Q: What does PBE+D3(BJ) give for In2BSb3 [Imm2] (-2.4% uniaxial strain along [001])?
A: The volume is 28.3 Å³ per atom.

Task: estimate the PET-OMat-S (machine-learned potential) result for the calcium cobalt tin oxide CaCo2SnO6 [R32] (pressurized to 6 GPa).
Answer: volume 9.9 Å³ per atom